Calculated properties

[r2SCAN] niobium diboride in P6/mmm, #191, single additional Li atom, B-site kick-out, with the displaced B kept in the cell: magnetic moment of Li = 0 μB, relaxation volume = 14.4 Å³, shortest Li-B distance = 1.95 Å
[HSE06] monoclinic hafnium oxide in P2₁/c, #14, Y–F complex (Y_Hf–F_O), charge +1, spin 1/2, on the O site with 3 Hf at a mean 2.08 Å, about C1 symmetry, nucleus: O with 2 Hf at 2.13 to 2.15 Å and 1 Y at 2.40 Å, with the most spin: principal ¹⁷O hyperfine value (smallest in size) = 64.8 MHz, principal ¹⁷O hyperfine value (middle in size) = 65.3 MHz, principal ¹⁷O hyperfine value (largest in size) = -271 MHz, core-polarization part of the isotropic ¹⁷O hyperfine coupling = 95.3 MHz
[DD-r2SCAN] gallium nitride, vacancy–Mn complex (V_N–Mn_Ga), spin-polarized, total moment 3 μB at charge state +2 and 4 μB at charge state +1: transition level above valence band (+2/+1) = 0.78 eV, transition level below conduction band (+2/+1) = 2.91 eV
[HSE06] Si dangling bond (backed by one Ge, one O and one Si) near the interface of HfO₂/SiO₂ on Si₀.₅Ge₀.₅(001) strained to Si, 0.4 Å into the Si0.5Ge0.5 from interface 4, the lower (001) face of Si0.5Ge0.5 against SiO2, total charge 0, reaction: Si• + H2 → Si-H + H (remark: one path at one site in one model; this method missed its lab check): reaction energy from separated reactants to separated products = 0.89 eV